Computed values

CuInSnTe4 [I-4] by HSE06 => E_f -0.32 eV/atom
Ni₆PdSi₄ [P3m1] by r²SCAN => E_f -0.39 eV/atom
Sb₄Se₇Si [P3̄m1] by r²SCAN (remark: doubtful: it includes the strain energy of another functional's geometry) => E_f -0.19 eV/atom
BeZnSiGeAs4 [C2], C2 order by r²SCAN => E_f -0.25 eV/atom
AuLaSe₂ [Pc] by optPBE-vdW => E_f -1.25 eV/atom
Gd₃O₇Sb [Cmcm] by r²SCAN (remark: doubtful: it includes the strain energy of another functional's geometry) => E_f -3.21 eV/atom
SeTe₂Ti₃ [R32] by r²SCAN => E_f -0.86 eV/atom
AgLuP₂ [P4/nmm] by HSE06 => E_f -0.74 eV/atom